DFT results

We ran PET-OMat-S (machine-learned potential) on TaTiW2Co8 in P3m1 and found that its formation energy per atom is -0.11 eV per atom.
We ran PBEsol on Cu2CdGeS3Te in Cm, No. 8 and found that its formation energy per atom is -0.35 eV per atom.
When CoAgCu6 in Pmm2 is calculated with PET-OMat-S (machine-learned potential), the formation energy per atom is 0.13 eV per atom.
When Ag2CrSe2F in Pmmn (spins ferromagnetic) is calculated with mBEEF (remark: doubtful: it includes the strain energy of another functional's geometry), the formation energy per atom is -0.71 eV per atom.